## trirutile O6Ta2V, Ag_Ta, 1 in 8
PBEsol results
remark: not the ground state
total spin moment ms of the cell: 8 μ_B
largest local spin magnetic moment μ_spin: 1.883 μ_B

## intermetallic LaSc2Ga4 (space group Immm, #71), (100) surface plane, 4.1 Å film
r2SCAN results
specific surface energy: 1.3 J/m²

## silver zinc fluoride Ag2ZnF5 (space group Cmcm, #63)
r2SCAN results
DOS within ~0.4 eV of EF: 0.460 states/eV per atom

## HgSSe2Zn2 (space group P3m1, #156), Li_Hg, 1 in 4
r²SCAN50 results
theoretical energy separation between the highest filled and lowest empty states: 0.000 eV

## α-O4TeV, Ta_V, 1 in 8
r²SCAN+D3(BJ)-ATM results
theoretical energy separation between the highest filled and lowest empty states: 0.555 eV

## Ge2SbSe3Y6 (space group P-1, #2), S_Se (site 2 of 2), 1 in 12
PBEsol results
energy of substitution: -0.3 eV

## zirconium nickel copper silicide ZrNiCuSi2 (space group I-4m2, #119), Y_Zr, 1 in 5
r2SCAN results
DOS within ~0.4 eV of EF: 0.308 states/eV per atom

## yttrium boride YB6 (space group Pm-3m, #221), Cr_Y, 1 in 4
r2SCAN results
a: 4.106 Å
volume change per atom: 1.147 %

## intermetallic Au3Sn2 (space group Fdd2, #43), (100) surface plane, 8.6 Å film
PBEsol results
vacuum work function: 4.4 eV

## hafnium zirconium nitride HfZr3N2 (space group Cmmm, #65)
optB88-vdW results
DOS within ~0.4 eV of EF: 0.512 states/eV per atom

## bandylite (BClCuH4O4), neutral v_Cu, 44-atom cell
r2SCAN results
average displacement of first-nearest-neighbor atoms away from the defect site: -0.128 Å
largest displacement magnitude among host-lattice atoms: 1.012 Å

## lithium nickel hydride LiNiH3 (space group Pm-3m, #221)
PBEsol+SOC results
DOS within ~0.4 eV of EF: 0.154 states/eV per atom

## intermetallic Co2CuAl2 (space group I4/mmm, #139), (110) surface plane, 4.0 Å film
PBEsol results
vacuum work function: 4.7 eV

## SrLiBiTe3 (space group P21/m)
MACE-MPA-0 (machine-learned potential) results
Hill-averaged shear modulus GH: 15.14 GPa
E_VRH: 38.60 GPa
highest Γ-point phonon frequency of the simulation cell: 327.1 cm⁻¹
isotropic Poisson ratio (VRH): 0.275
speed of sound (longitudinal, polycrystalline): 2.938 km/s
shear sound speed (polycrystalline): 1.637 km/s

## magnesium palladium arsenide Mg2Pd3As2 (space group C2/m, #12)
MACE-MPA-0 (machine-learned potential) results
remark: doubtful: it relaxed to a cell whose proportions differ from the given one's by over 8%
volume: 17 Å3/atom

## magnesium cadmium oxide MgCd4O5 (space group I4/mmm, #139), (110) surface plane, 9.3 Å film
HSE06 results
VBM depth below vacuum: 5.3 eV